## reaction Ru(EtCp)* → Ru(cyclo[C(CH2CH3)CCHCHCH])* + H* on Ru(10-15)
r2SCAN+rVV10//rev-vdW-DF2 results
remark: this method puts whole depositions too far uphill
reaction energy (each species adsorbed separately): 0.10 eV

## amorphous-phase Ga₂O₃, O atom (neighbours Ga at 1.84 Å (which has 4 O), Ga at 1.87 Å (4 O), Ga at 2.22 Å (5 O); 2.76 Å from the defect) at an O vacancy holding one H (charge 0; as H on metal; the missing O was bonded to 3 Ga; nearest metals Ga at 1.8 Å, Ga at 2.0 Å, Ga at 2.1 Å, Ga at 3.2 Å and Ga at 3.4 Å)
LAK on r2SCAN geometries results
remark: a learned potential made the glass; this form is never the stable one in HSE06
net s spin on the atom (in its PAW sphere): 0.004 electrons
net p spin on the atom (in its PAW sphere): 0.030 electrons

## (100)-cut slab of B1-MgO (Fm-3m) with 8 cationic layers and vacuum on both sides, double-sided adsorption, 2 H₂O per side per (2×2) cell of 35 Å²
PBEsol on r2SCAN+rVV10 geometries results
remark: the same calculation in r2SCAN+rVV10 missed its lab check
surface energy (mean of both faces, relative to the crystal and free H2O at 0 K): 0.35 J/m2
energy change from the bare film (per H2O taken up, negative if favorable): -0.712 eV

## tungsten disilicide, [11̄0]-oriented step edge on the (110) face, C11b structure, unreconstructed, one layer high, from the vicinal (2 2 -1) surface with terraces 15.6 Å wide, lowest-energy edge termination in PBEsol at midway chemical potentials, whose least coordinated atom is Si with 5 neighbours, with 1 more Si atom per period than the crystal and its terraces would have
r2SCAN+rVV10 on rescaled PBEsol geometries results
remark: rough, as it depends on the slab's thickness; such dipoles came out smaller than the few measured ones
step dipole moment per period (positive if it lowers the work function): -0.107 D

## S vacancy in the near-interface region of amorphous Al₂O₃ on a single MoS₂ layer, interface 2, 1.5 Å into the single-layer MoS₂, bonded to 3 Mo
HSE06+D3(BJ) results
remark: one site in one model; this method missed its lab check
transition level above valence band of monolayer MoS2 (+1/0): 0.13 eV
transition level below conduction band of monolayer MoS2 (+1/0): 1.99 eV
transition level above valence band of amorphous Al2O3 (+1/0): 1.26 eV
transition level below conduction band of amorphous Al2O3 (+1/0): 4.18 eV

## a-InGaZnO₄ (6.9 OH/nm²), N atom (in C10H31N5Ta; bonded to H, 2 C and Ta; donating an H bond to O) of reacted Ta(NMe2)5 (turned into C10H31N5Ta (with H from the slab, on Ga and O)), surface coverage 0.86 nm⁻²
HSE06 ΔSCF on r2SCAN+rVV10 geometries results
remark: not checked against measurements; one small patch, and a learned potential made the glass; the surface is metastable, as it has a lower form; other products may be lower
core-level N 1s binding-energy shift (relative to N bonded to 2 C and Ta in gaseous Ta(NMe2)5, the mean over its unlike such atoms): 1.06 eV

## gas-phase reaction AlEtCl2 → AlCl2 + Et
a collision-limit estimate on r2SCAN-D4//PBE0-D3(BJ) results
remark: not checked against measurements
log10 of an upper bound on the high-pressure rate constant in s⁻¹ (200 °C): -13.4
log10 of an upper bound on the high-pressure rate constant in s⁻¹ (300 °C): -7.7
log10 of an upper bound on the high-pressure rate constant in s⁻¹ (400 °C): -3.7

## gallium phosphide, chromium replacing gallium, Δμ_i = 0 for all elements, relative to the elemental phases
r2SCAN with HSE06 band edges results
remark: not checked against measurements
formation energy with Fermi level in mid gap: 1.40 eV
most stable charge with Fermi level in mid gap: 0.00 e

## alpha-Al2O3 [R-3c], Li migration by the interstitial mechanism, path: the lowest for long-range travel within one plane, charge +1
PBEsol results
remark: a rival form or path lies close; not checked against measurements
lowest principal value of the saddle's elastic dipole less the ground state's orientation average (positive if it expands the crystal): 5.2 eV
middle principal value of the saddle's elastic dipole less the ground state's orientation average (positive if it expands the crystal): 8.1 eV
highest principal value of the saddle's elastic dipole less the ground state's orientation average (positive if it expands the crystal): 14.3 eV

## amorphous In-Ga-Zn oxide (In:Ga:Zn = 2:1:2), 12 non-hydroxyl O atoms (those within 4 Å of the defect) at interstitial H (charge +1; as a hydroxyl; nearest metals Zn at 2.5 Å, Zn at 2.6 Å, In at 2.8 Å, Zn at 2.9 Å and Zn at 3.0 Å)
r2SCAN results
remark: not checked against measurements; a learned potential made the glass; without the cell's charged background, about 0.2 eV higher per unit of positive charge
mean initial-state O 1s binding-energy shift (relative to the same atoms without the defect): 0.10 eV

## monoclinic HfO2 [P21/c], In on Hf's site next to a vacancy of O, charge +1, on the O site with 3 Hf at 2.04 to 2.14 Å, atom: O with 2 Hf at 2.00 to 2.11 Å and 1 In at 2.15 Å, 2.2 Å from the defect
r2SCAN ΔSCF results
remark: such values missed their lab check
core-level O 1s binding-energy shift (relative to the same site in the perfect crystal): 0.30 eV
core-level O 1s binding-energy shift (relative to the mean over O's sites in the perfect crystal): 0.05 eV
initial-state part of the O 1s shift (relative to the same site in the perfect crystal): 0.47 eV
final-state (screening) part of the O 1s shift (relative to the same site in the perfect crystal): -0.17 eV

## the gas-phase dissociation Ga(NEtMe)2 → Ga(NEtMe) + NEtMe
PBE0-D3(BJ)//ωB97X-D3(BJ) results
remark: not checked against measurements
bond dissociation energy at 0 K: 0.98 eV

## cyclo-CH₂CH₂CH₂CH₂CH₂CH₂CHCH_ads at the Rh(111) surface
detailed balance with unit sticking on optB88-vdW//rev-vdW-DF2 results
remark: the same calculation in rev-vdW-DF2 missed its lab check on binding energies
log10 of the desorption rate constant in s⁻¹ (200 °C): -0.1
log10 of the desorption rate constant in s⁻¹ (300 °C): 3.0
log10 of the desorption rate constant in s⁻¹ (400 °C): 5.2

## substitutional F at the O site in a-InGaZnO with In:Ga:Zn = 1:1:4, O site with Ga–O = 1.84 Å, Zn–O = 1.99, 2.25 Å and In–O = 2.18 Å before defect formation
HSE06 results
remark: a learned potential made the glass; not checked against measurements; one site in one model
reaction energy of filling the O vacancy (negative if favourable) (from ½F2, charge 0 when empty and +1 when filled, Fermi level at the conduction band minimum): -4.35 eV
reaction energy of filling the O vacancy (negative if favourable) (from ½F2, charge +2 when empty and +1 when filled, Fermi level at the conduction band minimum): -4.77 eV

## H-capped Si₀.₂₅Ge₀.₇₅(001)-2×1, reaction H* + H* → H2(g) (recombinative desorption) at neighbouring atoms of two dimers in one row (Si-H and Si-H), surface supercell of 2.51 nm²
r2SCAN+rVV10 results
remark: this method missed its lab check on barriers; one random arrangement of the alloy
activation barrier: 2.38 eV
reverse barrier (from the adsorbed products): 0.09 eV
overall barrier (largest rise from any state to a later one, desorption included): 2.38 eV

## AlH₃(N(CH₃)₃) on Al₃Ta(110) terminated by aluminum
detailed balance with unit sticking on r2SCAN+rVV10//rev-vdW-DF2 results
remark: the same calculation in rev-vdW-DF2 missed its lab check on binding energies
log10 of the desorption rate constant in s⁻¹ (200 °C): -1.2
log10 of the desorption rate constant in s⁻¹ (300 °C): 2.1
log10 of the desorption rate constant in s⁻¹ (400 °C): 4.4

## CH₃CH₂CH₃/C49-TiSi₂(021) (Si-terminated, a < c < b)
rev-vdW-DF2 results
remark: this method missed its lab check
adsorption energy (negative if bound): -0.28 eV
formation energy (against CH4(g) and H2(g)): 1.05 eV

## titanium [P6₃/mmc]
RPBE results
cohesive energy: 4.81 eV/atom
experiment: Ti (hcp, P63/mmc): cohesive energy = 468.92 kJ/mol

## substitutional F at the O site in a-InGaZnO with In:Ga:Zn = 1:1:2, O site, pre-defect bonds 1.79/1.85 Å to Ga and 1.94 Å to Zn, E_F = E_C, vs. ½F₂ and ½O₂
HSE06 (relaxed in HSE06) results
remark: a learned potential made the glass; not checked against measurements; one site in one model
formation energy (charge +1): -0.40 eV
formation energy (charge -1): 1.01 eV

## B-substituted wurtzite Al₀.₆₇Sc₀.₃₃N (16.7% cation-site substitution), (0001) layer biaxially strained by +3%, one Al₂₄Sc₁₆B₈N₄₈ quasirandom cell, no configurational averaging
r2SCAN+rVV10 results
remark: not checked against measurements
longitudinal sound speed along c at open circuit: 8.14 km/s

## isolated system of one neutral sulfur atom and one neutral zinc atom, lowest potential curve found, separated-atom asymptote set to zero
scalar-relativistic LDA results
remark: not checked against measurements
interaction energy (1.1 Å apart): 38.72 eV
interaction energy (1.2 Å apart): 23.99 eV
interaction energy (1.3 Å apart): 14.21 eV
interaction energy (1.4 Å apart): 7.718 eV
interaction energy (1.5 Å apart): 3.479 eV
interaction energy (1.6 Å apart): 0.794 eV

## silanol-terminated α-quartz SiO₂(0001) slab (geminal SiOH: 9.7 nm⁻²), surface O atom (bonded to Si, and to Hf of the adsorbate; 0.3 Å below the adsorbate-free surface's top heavy atom) beside the adsorbed product of the step O-H* + HfCl4 → O-HfCl3* + HCl, surface coverage 0.70 nm⁻²
r2SCAN+rVV10 results
remark: the product may have lower forms
bond length O-Si: 1.61 Å
bond length O-Hf (to the adsorbate): 1.92 Å

## single O adatom on a freestanding 1T-SnSe₂ monolayer
rev-vdW-DF2 results
remark: the same atoms are lower as another defect; such values missed their lab check
transition level above valence band (+2/0): -0.31 eV
transition level below conduction band (+2/0): 1.03 eV
transition level relative to the vacuum level (+2/0): -6.49 eV

## ZrO₂ (T phase, P42/nmc symmetry), on a (111) polar-phase template at -2% epitaxial strain, each phase in its own minimum-energy orientation
HSE06 on r2SCAN+rVV10 geometries results
remark: not checked against measurements
calculated band gap: 5.69 eV

## 2-atom copper nucleus on the clean InP(110) surface, unreacted adsorbed state
PBEsol results
remark: the same calculation in r2SCAN+rVV10 missed its lab check; rests on an intact structure that is metastable against reacting with the surface
energy of the heaped or upright form less the flat-lying form: 0.84 eV

## the gas-phase protolysis MoF6 + HN(CH3)2 → Mo(N(CH3)2)F5 + HF
PBE0-D3(BJ)//ωB97X-D3(BJ) results
remark: the same calculation in ωB97M-V missed its lab check on transition metals' reaction enthalpies
reaction enthalpy at 298 K: -18.0 kJ/mol

## isolated system of one neutral silicon atom and one neutral technetium atom, lowest potential curve found, separated-atom asymptote set to zero
scalar-relativistic PBE0 results
remark: not checked against measurements
interaction energy (1.8 Å apart): -1.817 eV
interaction energy (2 Å apart): -3.378 eV

## 2-atom tungsten nucleus on the clean TaC(100) surface, lowest-energy isomer identified, without surface reaction
RPBE results
remark: the same calculation in r2SCAN+rVV10 missed its lab check
binding energy per atom against isolated adatoms (positive if bound): 1.18 eV
energy to detach one atom as an isolated adatom: 2.37 eV
energy per atom relative to the bulk metal: 2.60 eV
binding energy per atom against free atoms (positive if bound): 5.06 eV

## OH- and NH-terminated β-Si₃N₄(0001) (6.0 OH/nm², 6.0 NH/nm²), reaction O-H* + Ru(EtCp)2 → O-Ru(EtCp)* + EtCpH (Ru(EtCp)2 = bis(ethylcyclopentadienyl)ruthenium), supercell area 1.50 nm², p_gas = 10 Pa
transition-state theory on optB88-vdW//r2SCAN+rVV10 results
remark: not checked against measurements; the slab has a lower form
Arrhenius activation energy of desorption of the gaseous product (250 °C): 1.25 eV
log10 of the rate constant of desorption of the gaseous product in s⁻¹ (250 °C): 7.6

## hydroxylated bixbyite In2O3(111), with 3.4 bridging OH per nm², band of the rock of CH3 bonded to Si (mixed with the antisymmetric Si-C stretch of CH3 bonded to Si; the 3rd highest in wavenumber of 3 such; 3 modes per cell) at the reacting site after the step O-H* + SiMe3(NMe2) → O-SiMe3* + HNMe2, 1.8 nm² cell
r2SCAN+rVV10 results
remark: such values missed their lab check in r2SCAN+rVV10; noisy force constants; the product may have lower forms
harmonic wavenumber (intensity-weighted mean): 674 cm-1
harmonic wavenumber with D in place of H: 539 cm-1

## isolated system of one neutral tellurium atom and one neutral thallium atom, head-on impact, CM-frame energies, lowest electronic state obtained
scalar-relativistic CCSD(T) results
remark: not checked against measurements; lacks spin-orbit coupling, which matters here
distance of closest approach (at 1 eV): 2.093 Å
distance of closest approach (at 3 eV): 1.996 Å
distance of closest approach (at 10 eV): 1.807 Å
distance of closest approach (at 30 eV): 1.574 Å
distance of closest approach (at 100 eV): 1.294 Å

## isolated system of one neutral nickel atom and one neutral iodine atom, head-on impact, CM-frame energies, lowest electronic state obtained
scalar-relativistic Hartree-Fock results
remark: not checked against measurements
distance of closest approach (at 1000 eV): 0.630 Å
distance of closest approach (at 3000 eV): 0.4534 Å